Computed values

SCAN+rVV10 run on BaSrMg10Ni4 [C2/m] (remark: doubtful: it includes the strain energy of another functional's geometry) finished: alloy formation enthalpy from the Immm parent compounds BaMg5Ni2 and SrMg5Ni2 = 1.509 meV per atom